First-principles data

formula, symmetry, case, functional, remark, result
VCuAl, "P4/nmm, #129", "-1.5% biaxial strain in the (100) plane, other dimensions held", PET-OMAD-S (machine-learned potential), -, strain energy E_s 5.615 meV/atom; average in-plane stress (tensile positive) -4.731 GPa
FeRh4AuGa2, P4/mmm, -1.5% biaxial strain in the (001) plane, PET-OMat-S (machine-learned potential), doubtful: it relaxed to a cell whose proportions differ from the given one's by over 8%, strain energy E_s 1.709 meV/atom; average in-plane stress (tensile positive) -1.172 GPa
C20H16Br2, "P-1, #2", -1.5% biaxial strain in the (001) plane, r2SCAN+D3(BJ), -, strain energy E_s 0.286 meV/atom; average in-plane stress (tensile positive) -0.341 GPa
Sc4RuCo, "P4/mmm, #123", +0.5% biaxial strain in the (001) plane, SevenNet-0 (machine-learned potential), -, strain energy E_s 0.334 meV/atom; average in-plane stress (tensile positive) 0.550 GPa
Mg2CoSn, "P6_3/mmc, #194", +1% biaxial strain in the (0001) plane, PET-OMat-S (machine-learned potential), -, strain energy E_s 2.033 meV/atom; average in-plane stress (tensile positive) 1.746 GPa
In8NAs7, "R3, #146", +1.5% shear strain between [1-100] and [0001], PET-MAD-S 1.6 (machine-learned potential), -, strain energy E_s 0.459 meV/atom; shear stress 0.419 GPa
D023 MnPd3, I4/mmm, -3% biaxial strain in the (001) plane, SevenNet-0 (machine-learned potential), -, strain energy E_s 9.099 meV/atom; average in-plane stress (tensile positive) -3.512 GPa
stannite CZTS, -, +2.25% uniaxial strain along [110], DFT-PBEsol, -, strain energy E_s 2.527 meV/atom; uniaxial stress σ (positive in tension) 1.922 GPa
ilmenite-type zinc metagermanate, -, +2.25% shear strain between [0001] and [1-100], DFT-r2SCAN, -, strain energy E_s 0.482 meV/atom; shear stress 0.712 GPa
Cs2PdF3Br, "Amm2, #38", -1.5% biaxial strain in the (001) plane, DFT-PBEsol, -, strain energy E_s 1.436 meV/atom; average in-plane stress (tensile positive) -0.581 GPa
rutile tin dioxide, "P4_2/mnm, #136", -3% biaxial strain in the (100) plane, MACE-MPA-0 (machine-learned potential), -, strain energy E_s 18.05 meV/atom; average in-plane stress (tensile positive) -7.677 GPa
strontium stannate (SrSnO3), "Imma, #74", +1.2% uniaxial strain along [010], DFT-PBEsol, -, strain energy E_s 1.155 meV/atom; uniaxial stress σ (positive in tension) 2.489 GPa
Sc2Te3, Fddd, +1% biaxial strain in the (100) plane, DFT-PBEsol, -, strain energy E_s 1.420 meV/atom; average in-plane stress (tensile positive) 0.819 GPa
SnTaO3, "C2, #5", "+1.6% biaxial strain in the (100) plane, other dimensions held", DFT-PBEsol, -, strain energy E_s 2.857 meV/atom; average in-plane stress (tensile positive) 2.216 GPa
β-magnesium molybdate, -, +4.5% uniaxial strain along [100], DFT-r2SCAN, -, strain energy E_s 8.848 meV/atom; uniaxial stress σ (positive in tension) 4.914 GPa
dicobalt boride (Co2B), "I4/mcm, #140", -0.5% uniaxial strain along [110], PET-OMat-S (machine-learned potential), -, strain energy E_s 0.243 meV/atom; uniaxial stress σ (positive in tension) -1.702 GPa